1. YSc2GaN4 (space group Cm): GLLB-SC hole effective mass m$_{h}$* harmonically averaged over directions 0.625 mₑ
2. hexagonal RbSr$_{2}$AsI$_{2}$ (space group P$\bar{6}$m2): PBE hole effective mass m$_{h}$* harmonically averaged over directions 0.746 mₑ, G$_{Hill}$ 12.32 GPa, modulus of elasticity (Hill average) 30.99 GPa, second-order elastic constant C$_{11}$ 38.15 GPa, second-order elastic constant C$_{12}$ 16.30 GPa
3. ZrSi5C6 (space group R3): PBE hole effective mass m$_{h}$* harmonically averaged over directions 1.107 mₑ
4. B1 CsI: PBEsol hole effective mass m$_{h}$* harmonically averaged over directions 1.142 mₑ
5. monoclinic Sc$_{3}$AlO$_{6}$ (space group Cm): PBE hole effective mass m$_{h}$* harmonically averaged over directions 2.357 mₑ
6. orthorhombic ZnIn$_{2}$Se$_{4}$ (space group Aem2): PBEsol (remark: doubtful) hole effective mass m$_{h}$* harmonically averaged over directions 0.223 mₑ
7. TiO$_{2}$(B): GFN1-xTB (tight binding) (remark: doubtful) hole effective mass m$_{h}$* harmonically averaged over directions 3.048 mₑ [observed: TiO2 (anatase, I41/amd): hole mass 0.8 m_e]
8. Hf2SnSiO8 (space group I-4m2): LAK (remark: doubtful) hole effective mass m$_{h}$* harmonically averaged over directions 3.633 mₑ
9. trigonal CuBiNF (space group P3m1): WC hole effective mass m$_{h}$* harmonically averaged over directions 2.359 mₑ, second-order elastic constant C$_{11}$ 94.78 GPa, second-order elastic constant C$_{12}$ 50.22 GPa, second-order elastic constant C$_{13}$ 40.19 GPa, second-order elastic constant C$_{33}$ 99.90 GPa
10. rhombohedral Li$_{2}$ZrTeO$_{6}$ (space group R3), -0.8% (0001) biaxial strain: PBE hole effective mass m$_{h}$* harmonically averaged over directions 2.703 mₑ, strain energy per atom 1.128 meV/atom, average in-plane normal stress (+ tensile, − compressive) -1.761 GPa
11. β-ZrNI, -0.5% (0001) biaxial strain: r2SCAN+rVV10 hole effective mass m$_{h}$* harmonically averaged over directions 0.635 mₑ, strain energy per atom 0.809 meV/atom, average in-plane normal stress (+ tensile, − compressive) -1.115 GPa
12. SiC (space group P3m1), +3% biaxial strain in the (10-10) plane, other dimensions held: GFN1-xTB (tight binding) hole effective mass m$_{h}$* harmonically averaged over directions 0.887 mₑ, strain energy per atom 30.35 meV/atom, average in-plane normal stress (+ tensile, − compressive) 13.48 GPa [observed: unstrained SiC (α, P63mc): hole mass 1 m_e (weighted average)]
13. hexagonal WMoTe$_{4}$ (space group P$\bar{6}$m2): rev-vdW-DF2 (remark: doubtful) hole effective mass m$_{h}$* harmonically averaged over directions 1.419 mₑ
14. monoclinic GeSiO$_{4}$ (space group P2$_{1}$/c), +1% uniaxial deformation along [001]: PBEsol hole effective mass m$_{h}$* harmonically averaged over directions 1.256 mₑ, strain energy per atom 0.766 meV/atom, axial stress under uniaxial loading (tensile positive) 2.760 GPa
15. cubic Tl$_{6}$NbAsSe$_{8}$ (space group P$\bar{4}$3m), -3% (001) biaxial strain: PBE hole effective mass m$_{h}$* harmonically averaged over directions 0.828 mₑ, strain energy per atom 7.529 meV/atom, average in-plane normal stress (+ tensile, − compressive) -1.251 GPa
16. hexagonal Ga$_{2}$SeS (space group P$\bar{6}$m2), -3.6% (0001) biaxial strain: rev-vdW-DF2 hole effective mass m$_{h}$* harmonically averaged over directions 0.355 mₑ, strain energy per atom 25.44 meV/atom, average in-plane normal stress (+ tensile, − compressive) -5.005 GPa
17. orthorhombic Hf$_{3}$N$_{2}$O$_{3}$ (space group Cmcm): vdW-DF-cx hole effective mass m$_{h}$* harmonically averaged over directions 0.913 mₑ
18. monoclinic PbGeSiO$_{6}$ (space group P2), same cell size and shape as SnGeSiO$_{6}$: PBE (remark: doubtful) hole effective mass m$_{h}$* harmonically averaged over directions 3.920 mₑ
19. orthorhombic BaHfTi$_{2}$O$_{7}$ (space group Imma): r2SCAN hole effective mass m$_{h}$* harmonically averaged over directions 0.714 mₑ
20. Pb4Cd4S7Se (space group Cm): PBEsol hole effective mass m$_{h}$* harmonically averaged over directions 0.540 mₑ
21. GaAlO3 (space group R-3), +1.2% uniaxial strain along [0001]: LDA hole effective mass m$_{h}$* harmonically averaged over directions 1.587 mₑ
22. Sb$_{2}$AsPSe$_{8}$, 2D slab: r2SCAN hole effective mass m$_{h}$* harmonically averaged over directions 0.158 mₑ
23. cubic SrCaHf$_{2}$O$_{6}$ (space group Fm$\bar{3}$m): LDA+U (remark: doubtful) hole effective mass m$_{h}$* harmonically averaged over directions 1.230 mₑ
24. monoclinic Sc$_{3}$AlB$_{2}$N$_{6}$ (space group Cm), at 5 gigapascals: PBE (remark: doubtful) hole effective mass m$_{h}$* harmonically averaged over directions 2.364 mₑ